{"compound": "amorphous InGaZnO4 (cooled at 270 K/ps)", "system": "O atom (neighbours Ga at 1.82 Å (which has 3 O), Ga at 1.83 Å (4 O), Zn at 2.02 Å (5 O); 2.79 Å from the defect) at an O vacancy (charge +1; the missing O was bonded to 1 Ga and 2 Zn; nearest metals Ga at 1.6 Å, Zn at 2.0 Å, Zn at 2.4 Å, Ga at 2.7 Å and Ga at 2.7 Å)", "method": "HSE06 on r2SCAN geometries", "remark": "not checked against measurements; a learned potential made the glass; this form is never the stable one in HSE06", "oxygen-17 isotropic hyperfine coupling (HFC) [MHz]": -65.9, "¹⁷O HFC tensor principal value of least magnitude [MHz]": -57.2, "intermediate-magnitude principal value of the ¹⁷O hyperfine tensor [MHz]": -57.8, "¹⁷O HFC tensor principal value of greatest magnitude [MHz]": -82.6}